According to the study of a defect (r²SCAN, against HSE06's band edges, with one trapped carrier's self-interaction removed), Ir vacancy in Sc3IrO6 (R-3) has a defect formation energy (DFE) with E_F at the center of the band gap, under defect-favoring growth conditions of -1.20 eV and an E_form (lowest-energy defect site, midgap E_F, growth conditions favouring the defect) of -1.20 eV. According to r2SCAN, a neutral nitrogen monovacancy (V_N) in ZrHf4N6 (Cmcm) (nitrogen chemical potential at its upper limit) has an E_form of 3.48 eV. At the r2SCAN level, CdBeGe2P4 (I-4) shows a dimensionless Fröhlich parameter α (electrons) of 0.13, an E_b of the large electron polaron of 5.9 meV, a Fröhlich polaron mass for electrons of 0.284 mₑ, a hole Fröhlich coupling constant α of 0.15, a large hole polaron binding energy of 6.9 meV and a hole large-polaron effective mass of 0.352 mₑ. At the r²SCANh level, TiLaO2N (I2_12_12_1) shows a volume of 12.2 Å^3/atom. According to r2SCAN, fergusonite NbGdO4 has a volume of 12.7 Å^3/atom. At the r2SCAN level, Rh2NiYB (P4/mmm) shows a density of 8.71 g/cm³, an energy relative to the most stable decomposition products of -22 meV per atom, a cohesive energy of 5.91 eV atom⁻¹ and a DOS at E_F of 0.05 per eV per atom. According to r2SCAN, HfBaSi3O9 (P-6c2) has an E_form of -3.31 eV atom⁻¹. According to r2SCAN, Nb2HfC3 (Immm) has a density of 9.54 g/cm³, a cohesive energy of 7.81 eV atom⁻¹ and a DOS at E_F of 0.289 per eV per atom. At the r2SCAN level, Re3W2Ti3 (Immm) shows a density of 14.55 g/cm³, an energy relative to the most stable decomposition products of 6 meV per atom, a cohesive energy of 6.96 eV atom⁻¹ and a DOS at E_F of 0.48 per eV per atom. According to PBEsol, with HSE06's band energies, AlCdAsSe (R3m) (carriers: holes) has a percentage of hole resistivity due to acoustic phonon scattering (rounded to the nearest 5%) of 5 % and a hole DOS effective mass from the HSE06 band structure of 0.45 mₑ. At the optB88-vdW level, CuTl2KO2 (Pnnm) shows a net magnetization of 0.00 μB/atom. According to r2SCAN, CdLaO(0 0 1) (P4/nmm) has a surface energy γ of 0.81 J/m^2.